Calculated properties

When the band of the symmetric Ga-O stretch of OH bonded to Ga (mixed with the Ga-O stretch of O bonded to Ga and Si; one mode per cell) at the reacting site before the step Ga-O-H* + HfCl4 → Ga-O-HfCl3* + HCl (earlier: GaMe3 binds at O-H and loses Me as CH4, then H2O replaces the grafted group's Me with OH, releasing CH4 (twice)) on hydroxylated α-cristobalite SiO2(101) (single silanols, 4.9 OH/nm²) (cell area 1.6 nm²) is calculated with r²SCAN+rVV10, the mean length of the bonds involved in the stretch is 1.813 Å and the axial component of the bond's Cartesian interatomic force constant is 17.6 eV/Å². We ran ωB97M-V/C-PCM//B3LYP-D4 on the aqueous cleavage of the In-O bond of In(OH)2(H2O)-OSn(OH)3 (a cluster model of an oxide of In, Ga, Zn or Sn, such as IGZO or ITO) by H3PO4 (3 further explicit waters, etchant at 1 mol/L, a path on which the metal first binds the new group) (remark: this method missed its lab check; includes the metal's uptake of water; the metal may hold too few waters; forms with a further bridge, which can be much lower, were left out) and found that its relative Gibbs energy of the pre-reactive complex (25 °C, separated reactants as zero) is -110.0 kJ mol⁻¹, its Gibbs free energy of the first transition state (In-O bond formation) relative to the separated reactants at 25 °C is -115.8 kJ mol⁻¹, its Gibbs free energy of TS2 (In–O bond cleavage) relative to the separated reactants at 25 °C is -110.2 kJ mol⁻¹ and its ΔGPC relative to isolated reactants (T = 25 °C) is -128.1 kJ mol⁻¹. We ran r²SCAN with half a core hole on an O atom (neighbours In at 2.01 Å (which has 5 O), In at 2.09 Å (6 O), In at 2.11 Å (6 O)) in underdense amorphous InGaZnO4 of density 4.75 g/cm³ (quenched structure 6, no defects, broadening of 1 eV, energy axis shifted so the ZnO peak matches experiment) (remark: not checked against measurements; a learned potential made the glass) and found that its O K-edge absorption cross section at the 1st of 2 peaks is 1.22 Mb and its X-ray absorption cross-section σ at the 2nd of 2 O K-edge peaks is 0.80 Mb. When the reaction Ni(acac)2(g) + 3 SiH2I2(g) → NiSi(s) + 2 SiI3OC(CH3)(CHC(CH3)(O))(g) + 3 H2(g) (acac: acetylacetonate) is calculated with optB88-vdW//rev-vdW-DF2 (remark: this method missed its lab check, putting depositions too far uphill), the ΔEel for the reaction is -2.33 eV, the free energy change of the reaction at 200 °C, 1 bar of each gas is -2.52 eV, the free energy change of the reaction at 300 °C, 1 bar of each gas is -2.55 eV and the free energy change of the reaction at 400 °C, 1 bar of each gas is -2.58 eV.